Calculated properties

At the SevenNet-0 (machine-learned potential) level, the (100) surface of Ru2CoAl3 [P4/nmm] (10.4 Å film) shows a surface energy γ of 2.34 J m⁻². According to GAM, CsTl4I5 (010) [Immm] (10.6 Å film) (remark: doubtful: it includes the strain energy of another functional's geometry) has a surface energy γ of 0.08 J m⁻². According to r2SCAN+D3(BJ), KNaZnSe2 (001) [C2/c] (10.8 Å film) has a surface energy γ of 0.38 J m⁻². According to r2SCAN+SOC, ZrAu2Ga (110) [Fm-3m] (7.0 Å film) has a surface energy γ of 1.22 J m⁻². At the r2SCAN+SOC level, Au6Ag2In (100) [C2/m] (8.7 Å film) (remark: doubtful: it includes the strain energy of another functional's geometry) shows a surface energy γ of 1.02 J m⁻². According to r²SCAN, YNbN2O (010) [Pmc21] (12.3 Å film) has a surface energy γ of 0.95 J m⁻². At the r²SCAN level, RuCo2Cu (100) [I-4m2] (7.0 Å film) shows a surface energy γ of 2.33 J m⁻². According to PBEsol, the (001) surface of AuIn [Cmcm] (6.4 Å film) has a surface energy γ of 0.92 J m⁻². According to PBEsol, the (0001) surface of Rh3Pt [P63/mmc] (6.6 Å film) has a surface energy γ of 2.16 J m⁻². At the r²SCAN level, the (11-20) surface of MnMoP2 [P63/mmc] (8.0 Å film) (remark: doubtful: the cell isn't fully relaxed) shows a surface energy γ of 1.95 J m⁻². According to r²SCAN, CrTiZrN3 (110) [I4mm] (4.3 Å film) has a surface energy γ of 1.32 J m⁻². At the sX-LDA level, ordered Ga0.5In0.5As (110) [Pmc21] (7.2 Å film) (remark: doubtful: it includes the strain energy of another functional's geometry) shows a surface energy γ of 0.60 J m⁻². At the PBEsol level, ordered Cd0.2Zn0.8S0.2Se0.8 (100) [I-4m2] (8.0 Å film) shows a surface energy γ of 0.39 J m⁻². At the HSE06 level, Zr2PtNi2 (100) [P4/mbm] (10.3 Å film) (remark: doubtful: it includes the strain energy of another functional's geometry) shows a surface energy γ of 2.15 J m⁻². At the LDA level, Ti4CO (110) [I41md] (4.9 Å film) (remark: doubtful: it includes the strain energy of another functional's geometry) shows a surface energy γ of 3.11 J m⁻². At the HISS level, Sn3As2S6 (10-11) [P-3] (13.2 Å film) (remark: doubtful: it includes the strain energy of another functional's geometry) shows a surface energy γ of -0.01 J m⁻². According to TM, the (110) surface of MgAgCuIn [F-43m] (4.6 Å film) (remark: doubtful: it includes the strain energy of another functional's geometry) has a surface energy γ of 1.04 J m⁻². At the r²SCAN level, the (100) surface of Nb3Si2 [P4/mbm] (6.7 Å film) shows a surface energy γ of 2.66 J m⁻². At the PET-OMat-S (machine-learned potential) level, IrPt3 (100) [P4/nmm] (8.2 Å film) shows a surface energy γ of 2.15 J m⁻². At the rev-vdW-DF2 level, Mg3AgCu2 (110) [P4/mmm] (8.8 Å film) (remark: doubtful: it includes the strain energy of another functional's geometry) shows a surface energy γ of 1.05 J m⁻². At the r²SCAN level, ordered Hf0.5Zr0.5Ga (110) [I41md] (4.1 Å film) shows a surface energy γ of 1.79 J m⁻². At the HSE06 level, BaPt4Si4 (100) [I4/m] (16.9 Å film) (remark: doubtful: it includes the strain energy of another functional's geometry) shows a surface energy γ of 1.30 J m⁻². At the LDA level, the (11-20) surface of NaBC [P63/mmc] (5.6 Å film) (remark: doubtful: it includes the strain energy of another functional's geometry) shows a surface energy γ of 1.73 J m⁻². At the HSE06 level, Pd2Au2Al (101) [I4/mmm] (8.6 Å film) (remark: doubtful: it includes the strain energy of another functional's geometry) shows a surface energy γ of 1.41 J m⁻².